Simulation summary

r2SCAN-D4//ωB97X-D3(BJ) run on TaCl5 + PH3 → Ta(PH2)Cl4 + HCl (gas-phase protonolysis) (remark: the same calculation in ωB97M-V missed its lab check on transition metals' reaction enthalpies) finished: heat of reaction ΔH at 298 K = 85.4 kJ/mol
PBEsol run on Y diffusion along the coincidence interface of Rh(111) with Al-terminated α-Al2O3(0001), matched at 3:1 surface cells, rotated by 30°, Al2O3 strained by -2.2% and -2.2% (remark: the same calculation in r2SCAN missed its lab check; an idealized interface; the cell's two interfaces act on each other across the thin layer) finished: ΔE_seg (reference: most stable solute site in bulk Rh, negative = segregation favored) = -1.94 eV
HSE06 run on near-interfacial O_i defect in an a-Al2O3/a-In3GaZn2O8 stack, a-In3GaZn2O8, 2.4 Å from interface 1, neighbours 2 Ga + 1 O at q = +2, 2 Ga + 1 Zn at q = -2 (remark: one site in one model; the glass itself may hold the carrier; the defect moves or rebonds away from this site; not converged with the cell's size; this method missed its lab check; includes rebonding) finished: ΔQ (+2/+1) = 23.0 amu^½ Å
HSE06 ΔSCF on r2SCAN+rVV10 geometries run on pristine (0001) facet of β-phase Si3N4, surface Si atom (bonded to 3 N, and to N of the adsorbate; 0.2 Å below the adsorbate-free surface's top heavy atom) beside intact adsorbed SiMe3(NHSiMe3), θ = 0.67 nm⁻² (remark: its lab check passed, but had no case like this; the surface is metastable, as it has a lower form; at best metastable, as a reacted form is lower) finished: binding energy E_b of the silicon 2p3/2 level with respect to the vacuum level of the surface without adsorbates (calibrated to one measured line) = 107.05 eV, E_B(Si 2p3/2) − E_B(substrate Si 2p3/2) = 0.24 eV
r2SCAN with semicore states run on In2O3 in the amorphous state, O atom (bonded to 4 In at 2.08 to 2.51 Å), defect-free quenched configuration #6 (remark: such values missed their lab check; a learned potential made the glass) finished: C_Q(¹⁷O) = 2.87 MHz
HSE06-D3(BJ)//r2SCAN+rVV10 run on hexagonal wurtzite ZnO(0001) surface hydroxylated with 5.6 bridge-bonded OH per nm², reaction OH* + H2O2 → OOH* + H2O (surface group's replacement), in-plane supercell area 1.08 nm² (remark: not checked against measurements; no saddle was found; the barrier from the intact adsorbed state is unknown; the polar slab has an unscreened field; the product isn't quite the equation's) finished: overall kinetic barrier for reaction and desorption (largest cumulative climb between any state and a later one) = 0.93 eV
r2SCAN ΔSCF on r2SCAN+rVV10 geometries run on bare CoSi2(111), ending in a Si-Co-Si trilayer, Cl atom (bonded to W; Cl-W 2.36 Å) of intact adsorbed WCl5, coverage 0.91 per nm² (remark: not checked against measurements; may be in another magnetic state; at best metastable, as a reacted form is lower; a charge-transfer final state, so the main line may lie higher) finished: Cl 2p3/2 binding energy shift relative to Cl bonded to H in gas-phase HCl (work function of the adsorbate-free surface added) = -5.06 eV, Cl 2p3/2 BE shift due to final-state effects, referenced to Cl bound to H in HCl vapor (WF of the adsorbate-free surface added to the BE) = -4.37 eV
r2SCAN run on amorphous InZnO_x (In/Zn = 2/1), O atom (bonded to 1 In and 3 Zn; to 2 In and 2 Zn without the defect; 2.52 Å from the defect) at an O vacancy (charge +2; the missing O was bonded to 2 In and 2 Zn; nearest metals Zn at 2.0 Å, In at 2.2 Å, Zn at 2.3 Å, In at 2.4 Å and In at 3.6 Å) (remark: not checked against measurements; a learned potential made the glass; includes a lasting rearrangement of the glass; without the cell's charged background, about 0.2 eV higher per unit of positive charge; with the core hole its sign may differ) finished: initial-state O 1s binding energy relative to the average for oxygen in the defect-free film = 0.17 eV, ΔE_B(O 1s, initial state) with respect to the same site in the defect-free cell = 0.18 eV